| Crystal | Space group | Case | Theory | Result |
|---|---|---|---|---|
| C9Si7 | P3m1 | - | LDA | electronic density of states near the Fermi level (within about 0.4 eV) 0.170 states/eV per atom |
| tetragonal Ti8Ir3Cu5 | No. 99 | - | PBEsol | electronic density of states near the Fermi level (within about 0.4 eV) 0.885 states/eV per atom |
| trigonal ordered Zr0.2Ti0.8Se2 | No. 164 | - | rev-vdW-DF2 | electronic density of states near the Fermi level (within about 0.4 eV) 0.384 states/eV per atom |
| trigonal PdNi6Ag3Sn2 | No. 164 | in the unit cell of PdNi6Cu3Sn2 | SOGGA | electronic density of states near the Fermi level (within about 0.4 eV) 0.677 states/eV per atom |
| L12 CrPd3 | - | +1.6% biaxial (001) strain at constant perpendicular cell length | r²SCAN+rVV10 | electronic density of states near the Fermi level (within about 0.4 eV) 1.117 states/eV per atom; largest local magnetic moment (spin contribution) 3.595 Bohr magnetons; energy relative to the unstrained structure 8.442 meV/atom; average of the two in-plane principal stresses (tension taken as positive) 5.440 GPa |
| rhombohedral SnGeSeTe | No. 166 | R-3m-ordered, unlike-pair fraction 38% | PBEsol | electronic density of states near the Fermi level (within about 0.4 eV) 0.107 states/eV per atom; energy difference ΔE with respect to the R-3m arrangement having 25% dissimilar-atom pairs -0.065 meV/atom |
| monoclinic Pd4In3Sn3 | No. 13 | - | HISS | electronic density of states near the Fermi level (within about 0.4 eV) 0.297 states/eV per atom |
| orthorhombic LaMn2Si2N | No. 65 | +1% uniaxial strain parallel to [100] | PBEsol | electronic density of states near the Fermi level (within about 0.4 eV) 0.692 states/eV per atom; largest local magnetic moment (spin contribution) 1.894 Bohr magnetons; energy relative to the unstrained structure 1.163 meV/atom; uniaxial normal stress (compression negative) 2.688 GPa |
| rhombohedral Cu8In3Sn | No. 160 | - | PBEsol | electronic density of states near the Fermi level (within about 0.4 eV) 0.245 states/eV per atom |
| tetragonal MnCdNi2 | No. 139 | in the unit cell of MnCdAl2 | HSE12s | electronic density of states near the Fermi level (within about 0.4 eV) 0.326 states/eV per atom; near-E_F spin polarization -13.62 %; largest local magnetic moment (spin contribution) 4.609 Bohr magnetons |
| Nb6MoPd | Cmmm | - | vdW-DF3-opt2 | electronic density of states near the Fermi level (within about 0.4 eV) 0.857 states/eV per atom |
| monoclinic Sn3Hg3Se2Te4 | No. 12 | C2/m-ordered, unlike-pair fraction 33% | r2SCAN | electronic density of states near the Fermi level (within about 0.4 eV) 0.400 states/eV per atom; energy relative to the Cm ordering 6.359 meV/atom |
| tetragonal FeSnNi6 | No. 123 | - | r2SCAN | electronic density of states near the Fermi level (within about 0.4 eV) 0.602 states/eV per atom; near-E_F spin polarization -37.17 %; largest local magnetic moment (spin contribution) 3.211 Bohr magnetons |
| orthorhombic Ti2NbCo8Al | No. 69 | biaxially strained by +1% in the (001) plane | HSE06 | electronic density of states near the Fermi level (within about 0.4 eV) 0.411 states/eV per atom |
| monoclinic Sn3Bi2Se3Te3 | No. 12 | biaxially strained by +3% in the (010) plane | LAK | electronic density of states near the Fermi level (within about 0.4 eV) 0.293 states/eV per atom |
| orthorhombic La4SiSbS2 | No. 74 | - | PBEsol | electronic density of states near the Fermi level (within about 0.4 eV) 0.402 states/eV per atom |